First-principles data

At the HSE06@PBE level, Mg3ZnSe4 (P-43m) shows a calculated VBM–CBM gap of 2.98 eV.